Simulation summary

amorphous InGaZnO4 generated with a cooling rate of 3 K/ps, O atom (bonded to 3 In and 1 Ga; 3.03 Å from the defect) at an O vacancy holding one H (charge -1; as H on metal; the missing O was bonded to 1 In, 1 Ga and 1 Zn; nearest metals Ga at 1.6 Å, In at 1.9 Å, Zn at 1.9 Å, Ga at 3.2 Å and In at 3.5 Å) / HSE06 on r2SCAN geometries (remark: such values missed their lab check; a learned potential made the glass; metals trap two of the electrons, and in HSE06 such forms are almost never as stable as charge +1; includes a lasting rearrangement of the glass) / ¹⁷O quadrupole coupling constant (C_Q): 3.47 MHz
amorphous In-Zn oxide (In:Zn = 1:1), In atom (bonded to 5 O; 3.56 Å from the defect) at interstitial H (charge -1; as H on metal; nearest metals Zn at 1.7 Å, In at 1.9 Å, Zn at 2.9 Å, Zn at 3.3 Å and Zn at 3.4 Å) / DFT-r2SCAN (remark: such values missed their lab check, which had only other elements; a learned potential made the glass; usually not the lowest form at this charge; includes a lasting rearrangement of the glass) / ¹¹⁵In nuclear quadrupole coupling constant (C_Q): -169 MHz / quadrupolar asymmetry parameter ηQ: 0.58
c-SrTiO3:Sn (Pm-3m) with Sn_Ti on 6.25% of Ti sites, 1.0×10²¹ cm⁻³, periodic array of neutral dopants, at the undoped r2SCAN lattice, no spin-orbit coupling / DFT-r2SCAN (remark: not checked against measurements; forms that distort the whole host were lower) / ΔEC on doping, lowest sublevel of the split edge: 0.056 eV / spectral weight of the lowest sublevel of the split CBM: 74 % / ΔEC on doping, 2nd-lowest sublevel of the split edge: 0.350 eV / unfolded spectral weight of the second-lowest component of the split conduction band minimum: 18 %
bare tetragonal SrTiO3(001), SrO-ended, ordered monolayer of the alcohol C4H10O (R-OH → RO* + H*, R = butyl, H* on a surface anion), 3.3 molecules per nm², 1 per cell / optB88-vdW on rev-vdW-DF2 geometries (remark: not checked against measurements) / ΔE_rxn per molecule (vs uncoated surface + gas, negative if favourable): -1.81 eV
hexagonal rhenium (Re) (space group P6_3/mmc, hexagonal), Mg diffusing by the vacancy mechanism, on Re's site, paired with a vacancy of Re / PBEsol on r2SCAN geometries (remark: not checked against measurements) / activation energy for migration within the (001) plane: 1.76 eV / upper bound on the barrier to 3D long-range migration, Em: 1.92 eV / highest saddle-point energy for solute jumps, relative to the most stable solute–vacancy pair: 0.82 eV / solute–vacancy binding energy (positive = attractive): 0.26 eV
oxygen interstitial defect in a-Ga-Zn-O, Ga/Zn = 1/2, at a site where it rests at charge 0 as a peroxide ion, with O bonded to Zn at 1.97 Å, Zn at 2.04 Å, Zn at 2.20 Å, and O bonded to Zn at 2.01 Å, Ga at 2.20 Å, Zn at 2.50 Å / HISS (remark: a learned potential made the glass; not checked against measurements, and a related check on crystals missed; one site in one model) / (0/2−) thermodynamic transition level below the conduction band edge: 1.47 eV / (0/2−) thermodynamic transition level above the valence band edge: 2.24 eV
fluorinated m-HfO2(-111) with 18.3 F/nm², reaction Hf* + 4 F* + 3 iPrOH(g) → Hf vacancy + HfF(OiPr)3(g) + 3 HF(g) at a top Hf atom (originally bonded to 6 F; already out on the surface, 6.3 Å from its lattice site), in a rebuilt form of the surface, 1.31 nm² cell / rev-vdW-DF2//r2SCAN+rVV10 (remark: r2SCAN+rVV10 missed its lab check on which materials etch; the surface has many rebuilt forms, and lower ones may exist; the surface is metastable, as it has a lower form) / net reaction energy per atom removed: 3.16 eV
amorphous In-Zn-O with In:Zn = 1:2, O atom (bonded to 4 In; 2.73 Å from the defect) at an O vacancy holding one H (charge -1; as H on metal; the missing O was bonded to 2 In and 2 Zn; nearest metals Zn at 1.9 Å, In at 2.1 Å, Zn at 2.4 Å, In at 2.5 Å and Zn at 2.9 Å) / DFT-r2SCAN (remark: such values missed their lab check; a learned potential made the glass; it may ionize in a larger cell; metals trap two of the electrons, and in HSE06 such forms are almost never as stable as charge +1; includes a lasting rearrangement of the glass) / ¹⁷O quadrupole coupling constant (C_Q): 1.00 MHz / quadrupolar asymmetry parameter ηQ: 0.84